Task: estimate the DFT-PBEsol result for HfNbCPb (P-3m1).
Answer: energy of formation -0.55 eV/atom

Q: What does SevenNet-l3i5 (machine-learned potential) give for Sc2CoCrO6 (R-3)?
A: The shear modulus (Hill average) is 59.91 GPa, the Young's modulus (Hill average) is 154.3 GPa, the elastic constant C11 is 259.4 GPa, the elastic constant C12 is 126.5 GPa, the elastic constant C13 is 64.65 GPa and the elastic constant C33 is 140.1 GPa.

Q: What does DFT-r2SCAN give for CsCd4Bi3 (P4/mmm) (uniaxial strain ∥ [110]: +2.4%, transverse dimensions constant)?
A: The density of states within about 0.2 eV of the Fermi level is 0.119 states/eV per atom, the energy relative to the unstrained cell is 1.608 meV/atom and the uniaxial stress, positive in tension is 0.814 GPa.

Task: estimate the PBEsol+D3(BJ) result for Ca2MgO3 (P-3m1).
Answer: volume 11.9 Å³/atom